At the LDA level, CdZnCl2Br2 (Cm) (+3% (100) biaxial strain, out-of-plane dimension fixed) shows a CBM effective mass of 0.31 m₀.
At the PBE level, BaSrZr2O6 (P4/mmm) (-2.4% biaxial strain in the (110) plane) shows a CBM effective mass of 0.49 m₀.
At the RPBE level, Ga4Al2P5As (Cm) (biaxial ε∥ = +2%, (001) plane) shows a CBM effective mass of 0.12 m₀.
At the r²SCAN level, Na4SnO3 (Cc) (biaxial ε∥ = -1.6%, (100) plane) shows a CBM effective mass of 1.40 m₀.
According to rev-vdW-DF2, Sc2Ge2Te5 (P-3m1) has a CBM effective mass of 0.49 m₀.
At the optB88-vdW level, a two-dimensional (2D) nanosheet of Sb2S3 (under an in-plane biaxial strain of +0.75%) shows a CBM effective mass of 0.21 m₀.
At the AM05 level, Zn4GeSiO8 (P3m1) shows a CBM effective mass of 0.29 m₀.
At the LDA level, K2SnSe3 (P-1) shows a CBM effective mass of 0.29 m₀.
At the r²SCAN level, CdSnS2 (R3m) shows a CBM effective mass of 0.45 m₀.
At the PBE level, HfZrO4 (P-4m2) (+1% uniaxial deformation along [100]) shows a CBM effective mass of 0.86 m₀.
At the r²SCAN level, KScSn2O6 (Amm2) (on the lattice of KScTi2O6) shows a CBM effective mass of 0.31 m₀.
At the r²SCAN level, Sr3HfTi2O9 (P4/mmm) (uniaxial ε_[001] = +2.4%, ε⊥ = 0) shows a CBM effective mass of 0.68 m₀.
According to PBEsol, cubic CsPbCl3 has a CBM effective mass of 0.25 m₀.
According to PBE, BaPbSn2O6 (I-42m) has a CBM effective mass of 0.48 m₀.
According to LDA, Ge3Si3N8 (C2) has a CBM effective mass of 0.43 m₀.
According to PBE, Cu2AlGaO4 (P-3m1) has a CBM effective mass of 0.52 m₀.
At the r²SCAN level, TiSiC2 (Cm) (biaxial ε∥ = -1.6%, (001) plane) (remark: doubtful) shows a CBM effective mass of 0.56 m₀.
According to PBEsol, ZnAlGaSe4 (I-4) has a CBM effective mass of 0.16 m₀.
According to optB88-vdW, ScTaO4 (P21/c) has a CBM effective mass of 1.44 m₀.
At the LDA level, Cd3Mg4O7 (Imm2) (-0.5% uniaxial deformation along [010]) shows a CBM effective mass of 0.23 m₀.
At the GLLB-SC level, TiSn3S7Te (R3m) shows a CBM effective mass of 0.67 m₀.
At the rev-vdW-DF2 level, WMoO6 (P21/m) (-0.8% uniaxial deformation along [010]) shows a CBM effective mass of 0.53 m₀.
According to PBE, MgZnO2 (P3m1) (biaxial ε∥ = +0.8%, (0001) plane) has a CBM effective mass of 0.26 m₀.
According to LDA, CuInW2O8 (P2) has a CBM effective mass of 1.74 m₀.
According to r2SCAN+D3(BJ), RuO4 (C2/c) (under 6 GPa pressure) has a CBM effective mass of 3.72 m₀.
According to LDA, Mg4CdZnO6 (P2/m) has a CBM effective mass of 0.29 m₀.
At the r²SCAN level, Mg4CdO5 (I4/m) shows a CBM effective mass of 0.33 m₀.
According to revPBE, Ba2Ta2O7 (Fd-3m) has a CBM effective mass of 0.80 m₀.
According to PBE, ScInGa2O6 (R3) (biaxial ε∥ = +0.75%, (0001) plane) has a CBM effective mass of 0.28 m₀.
According to WC, BaMg2P2 (P-3m1) (biaxial ε∥ = +0.75%, (0001) plane) has a CBM effective mass of 0.38 m₀.
At the PBE level, SnGeSeS3 (P1) (-1% uniaxial deformation along [001]) shows a CBM effective mass of 0.32 m₀.
At the r²SCAN level, MoO2Br2 (Cc) (+1.5% shear deformation between [001] and [010]) shows a CBM effective mass of 0.98 m₀.